First-principles data

With rev-vdW-DF2, we obtain for solid Zn(C8H14NO)2 (C8H14NO has SMILES CCCN=C(C)C=C(C)[O-]) (molecular crystal, space group C2, 2 formula units per primitive cell) (remark: this method missed its lab check on differences between like compounds; this functional's sublimation energies depend on the pseudopotentials) a sublimation enthalpy at 298 K of 141.2 kJ/mol.
With DFT-r2SCAN, we obtain for ordered Co-for-Ru substitution (1 per 16 Ru sites) in ruthenium metal (Ru) [P63/mmc, #194] (neutral Ru15Co cell of symmetry P-6m2, in tension along [0001], other stresses relaxed) a transverse strain (perpendicular to the load and to [2-1-10], at 10% tensile strain) of -1.7 % and a transverse strain (perpendicular to the load and to [2-1-10], at 12.5% tensile strain) of -2.1 %.
Calculations on an ordered monolayer of the phosphonic acid C12H11O3P (R-PO(OH)2 → RPO3H* + H*, R = biphenyl-4-yl, H* on a surface anion) on pristine (110) surface of rutile SnO2 (2.33 molecules per nm², 1 per cell) with BEEF-vdW on rev-vdW-DF2 geometries (remark: this kind of calculation missed its lab check; sensitive to the slab's thickness; such changes were mostly too negative; protons moved, so the layer isn't quite the equation's product; may be far off, as the layer closes the slab's gap) yield a change in work function on coating (the step in the vacuum level, with no band bending) of -0.87 eV.
Calculations on the point defect N_i in gallium(III) arsenide (GaAs) (net spin 1 μB at charge 0 and 0 μB at charge -1) with r2SCAN + one-dimensional multiphonon theory with HSE06 coupling (remark: from an extrapolated curve; other routes probably dominate; such values missed their lab check badly, and real capture can be far faster) yield a direct multiphonon capture cross-section at 300 K (hole capture at charge -1) of 1.3e-16 cm².
With binary-encounter-Bethe (BEB) theory on G0W0 levels//ωB97X-D3(BJ), we obtain for gaseous GeH2(NH3) (name: amminedihydridogermanium) (remark: not checked against measurements) a total electron-impact ionization cross section at 8 eV of 0.0270 Å², a total electron-impact ionization cross section at 10 eV of 0.801 Å², a total electron-impact ionization cross section at 12 eV of 1.77 Å², a total electron-impact ionization cross section at 15 eV of 3.21 Å², a total electron-impact ionization cross section at 20 eV of 5.12 Å² and a total electron-impact ionization cross section at 30 eV of 7.49 Å².
Calculations on Al on Hf's site next to N on O's site in HfZrO4 [Pc] (polar orthorhombic phase, Hf and Zr in alternate (001) planes, charge -1, spin 1/2, on the O site with 2 Hf and 1 Zr at a mean 2.11 Å, about C1 symmetry, nucleus: N with 1 Al at 1.97 Å, 1 Hf at 2.23 Å and 1 Zr at 2.25 Å, part of the defect and with the most spin) with DFT-HSE06 (remark: this charge is never the stable one) yield an isotropic ¹⁴N hyperfine coupling a of 22.3 MHz, an axial ¹⁴N hyperfine coupling b (A∥ = a + 2b) of 37.8 MHz, a quadrupole coupling eQVzz/h of ¹⁴N of 5.72 MHz, a field-gradient asymmetry η of 0.18, a net spin on the atom (in its Voronoi cell) of 0.867 electrons and a net s spin on the atom (in its PAW sphere) of 0.019 electrons.
With optB86b-vdW on r2SCAN geometries, we obtain for La diffusion by exchange with a vacancy in Ti2AlC (titanium aluminum carbide) [P63/mmc, #194] (on Al's site, paired with a vacancy of Al) (remark: not checked against measurements; activation energies built on it missed their lab check) a migration barrier (within the (001) plane) of 0.62 eV and a top of the highest hop in which the guest moves (above the lowest guest-vacancy pair) of 0.13 eV.
With optB88-vdW on rev-vdW-DF2 geometries, we obtain for an ordered monolayer of the phosphonic acid C7H9O3P (R-PO(OH)2 → RPO3H* + H*, R = benzyl, H* on a surface anion) on clean TiO2 anatase (101) (5.17 molecules per nm², 2 per cell) (remark: not checked against measurements; protons moved, so the layer isn't quite the equation's product) a reaction energy per molecule (from the uncoated surface and the gas, negative if favourable) of -2.27 eV.
Calculations on an O atom (neighbours In at 2.07 Å (which has 6 O), In at 2.09 Å (5 O), In at 2.11 Å (6 O)) in a-InZnO (In:Zn = 2:1) (defect-free, quenched sample 2, 1 eV broadening, energy scale calibrated to ZnO's measured peak) with r2SCAN with a full core hole (remark: such values missed their lab check; a learned potential made the glass) yield an onset of the O K-edge absorption (where the cross-section reaches 0.25 Mb) of 531.15 eV, a centroid of the O K-edge absorption (over 528 to 548 eV) of 538.39 eV, a peak energy of the O K-edge absorption (1st of 3 peaks) of 533.0 eV, a peak energy of the O K-edge absorption (2nd of 3 peaks) of 536.1 eV and a peak energy of the O K-edge absorption (3rd of 3 peaks) of 539.2 eV.
With PBEsol ΔSCF on r2SCAN+rVV10 geometries, we obtain for an O atom (bonded to H, and to Ta of the surface) of intact adsorbed OH on clean c-TaN(100) with a distorted structure (coverage 0.65 per nm²) (remark: its lab check passed, but had no case like this; the thin slab distorts; the surface is metastable, as it has a lower form; the slab is probably too thin, so it may be 0.4 eV off) a core-level O 1s binding energy (from the Fermi level, calibrated to one measured line) of 531.39 eV.
Calculations on a hydroxyl's O at interstitial H (charge +1) in amorphous mixed oxide of indium, gallium and zinc in the atomic proportions 3:1:1 with HSE06 ΔSCF on r2SCAN geometries (remark: a learned potential made the glass; some sites aren't minima in HSE06; some sites include a lasting rearrangement of the glass) yield a scatter (1σ) of the core-level O 1s binding-energy shift (over 32 sites) of 0.37 eV.
With DD-PBE0 on HSE06 geometries, we obtain for F on O's site next to N on O's site in θ-Al2O3 [C2/m] (charge +1, spin 1/2, on the O site with 3 Al at a mean 1.83 Å and the O site with 3 Al at a mean 1.79 Å, about C1 symmetry, nucleus: Al with 3 O at 1.75 to 1.79 Å and 1 N at 1.84 Å, 1.84 Å from the atom with the most spin) a quadrupole coupling eQVzz/h of ²⁷Al of 5.24 MHz and a net spin on the atom (in its Voronoi cell) of 0.003 electrons.
Calculations on the dissociation of Al(CH3)2Cl* into Al(CH3)2* and Cl* on the Al-terminated θ-CuAl2(001) surface precovered with 6.8 I atoms/nm² (1.46 nm² cell) with harmonic transition-state theory on RPBE//rev-vdW-DF2 (remark: the saddle has no imaginary mode on a rigid slab; the surface itself rearranges; any barrier to entering the layer is left out; may be too fast, as any rise to the separated fragments isn't counted) yield a log10 of the reaction probability per collision from the gas (300 °C, if the layer doesn't block it) of -19.0.
With DFT-r2SCAN, we obtain for the O-S pair (interstitial O and S on Mo's site) in Mo [Im-3m] (108-site supercell, 4.09 Å apart, sharing 1 host neighbour, O beside 5 Mo) a change in the relaxation volume on pairing of -0.7 Å³, a largest displacement of a host atom of 0.84 Å, a Bader charge of O of -1.25 e, a shortest O-Mo distance of 2.03 Å, a Bader charge of S of -1.09 e and a shortest S-Mo distance of 2.31 Å.
Calculations on a C atom (bonded to H and 2 C, and to W of the surface) of intact adsorbed ZrCp(NMe2)3 on adsorbate-free W(110) (coverage 0.88 per nm²) with PBEsol ΔSCF on r2SCAN+rVV10 geometries (remark: its lab check passed, but had no case like this; partly dissociated, with a bond stretched by over 18%) yield a core-level C 1s binding energy (from the Fermi level, calibrated to one measured line) of 284.07 eV.
With r2SCAN ΔSCF, we obtain for a Zn atom (neighbours O at 1.87, 1.91 and 2.03 Å; nearest metal Zn at 3.13 Å; 2.4 Å from the defect) at interstitial H (charge +1; as a hydroxyl; nearest metals Zn at 2.4 Å, In at 2.6 Å, Zn at 2.8 Å, Ga at 3.2 Å and Ga at 3.4 Å) in amorphous mixed oxide of indium, gallium and zinc in the atomic proportions 3:2:1 (remark: not checked against measurements; a learned potential made the glass; without the cell's charged background, about 0.2 eV higher per unit of positive charge) a core-level Zn 2p binding-energy shift (relative to its element's mean in the defect-free film) of 0.65 eV.
With RPBE on rescaled r2SCAN geometries, we obtain for one additional B atom incorporated in an amorphous TaN matrix (mean over cells, without zero-point energy) (remark: not checked against measurements; for H in metallic glasses such barriers are mostly above the measured ones; a learned potential made the glass) an activation energy of permeation (per atom, from α-rhombohedral B) of 2.42 eV.
With r2SCAN-D4/SMD//B3LYP-D4, we obtain for the oxidation of the Ge–Si bond in SiGe (modeled as the cluster GeH2(SiH3)-SiH3) by H2O2 together with H3O⁺ in water (3 further explicit waters, etchant at 1 mol/L, its parts already together, one-step oxidation) (remark: this method missed its lab check; another saddle is lower in this method; ωB97M-V's barriers for Ge and SiGe are far above those from measured etch rates) a Gibbs energy barrier at 25 °C (largest rise from the reactants or any minimum reached first) of 97.6 kJ/mol and a log10 of the Eyring rate per bond in s⁻¹ (25 °C, 1 mol/L of preassociated etchant) of -4.3.
With B3LYP-D4/C-PCM, we obtain for the second intermediate in the aqueous cleavage of the Si-N bond of Si(NHSiH3)2(OH)-NHSiH3 (a cluster model of silicon nitride) by HF with HCl (3 further explicit waters, etchant at 1 mol/L, its parts already together, associative path; at this point: adduct) an angle between the new bond and the bond to the leaving group of 176 degrees.
Calculations on an O atom (bonded to 2 Ga and 1 Zn; 2.78 Å from the defect) at an O vacancy holding two H (charge +2; as one H on metal and a hydroxyl; the missing O was bonded to 1 Ga and 3 Zn; nearest metals Zn at 1.8 Å, Zn at 1.9 Å, Ga at 2.2 Å, Zn at 2.9 Å and Ga at 3.3 Å) in amorphous mixed oxide of indium, gallium and zinc in the atomic proportions 1:3:2 with DFT-r2SCAN (remark: not checked against measurements; a learned potential made the glass; without the cell's charged background, about 0.2 eV higher per unit of positive charge; with the core hole its sign may differ) yield an initial-state O 1s binding-energy shift (relative to its element's mean in the defect-free film) of 0.28 eV and an initial-state O 1s binding-energy shift (relative to the same atom without the defect) of 0.06 eV.
With transition-state theory on RPBE//r2SCAN+rVV10, we obtain for the reaction O-H* + O-Sb(NMe2)2* → (O)2Sb(NMe2)* + HNMe2 (later ligand exchange; following O-H* + Sb(NMe2)3 → O-Sb(NMe2)2* + HNMe2; the grafted Sb is bonded to one O of the surface) on amorphous SiO2 with 4.1 OH per nm² (1.45 nm² cell) (remark: r2SCAN+rVV10 missed its lab check on barriers; may be largely strain; one patch of a glass that a learned potential made) a log10 of the rate constant of crossing the barrier in s⁻¹ (100 °C) of 7.9, a log10 of the rate constant of crossing the barrier in s⁻¹ (200 °C) of 8.8, a log10 of the rate constant of crossing the barrier in s⁻¹ (300 °C) of 9.4 and a log10 of the rate constant of crossing the barrier in s⁻¹ (400 °C) of 9.9.
With DD-r2SCAN, we obtain for N on O's site next to Ta on Hf's site in monoclinic HfO2 [P21/c] (on the O site with 3 Hf neighbours at a mean 2.08 Å, net spin 1 μB at charge +3 and 0 μB at charge +2, in a metastable form at charge +2) (remark: one charge is never the lowest (negative U); the pair isn't bound at some charges; such values missed their lab check) an emission width at 0 K (electron capture at charge +3) of 0.55 eV.
With rev-vdW-DF2 on r2SCAN+rVV10 geometries, we obtain for the reaction Zr-O + HBr → Zr-Br + H-O of one molecule with one Zr-O bond in amorphous Zr2Al2O7 (at one 2.15 Å bond picked for a low transition state, with the attacked Zr bonded to 7 O, and the leaving O to 2 Al and 1 Zr at angles of 103° and 129° to the bond) (remark: the same calculation in r2SCAN+rVV10 missed its lab check on reaction energies; a learned potential made the glass; other bonds change too; the search is unsure in glasses with a metal; the molecule splits at another bond first; the attacked bond doesn't fully break) a reaction energy (from the free gas and the empty glass, negative if favourable) of 0.70 eV.
Calculations on an In atom (bonded to 6 O; 3.70 Å from the defect) at interstitial H (charge -1; as H on metal; nearest metals In at 1.8 Å, In at 2.1 Å, In at 2.8 Å, In at 3.1 Å and In at 3.2 Å) in a-InZnO (In:Zn = 5:1) with DFT-r2SCAN (remark: not checked against measurements; a learned potential made the glass; usually not the lowest form at this charge; without the cell's charged background, about 0.2 eV higher per unit of positive charge; with the core hole its sign may differ) yield an initial-state In 1s binding-energy shift (relative to its element's mean in the defect-free film) of -0.63 eV and an initial-state In 1s binding-energy shift (relative to the same atom without the defect) of -0.08 eV.